DFT results

Task: estimate the r2SCAN meta-GGA result for ScTi2InC (P4/mmm).
Answer: states at the Fermi level per eV per atom of its element (Sc 3d) 0.45, states at the Fermi level per eV per atom of its element (Ti 3d) 0.92, states at the Fermi level per eV per atom of its element (In 5s) 0.001, states at the Fermi level per eV per atom of its element (In 5p) 0.018 and states at the Fermi level per eV per atom of its element (C 2p) 0.046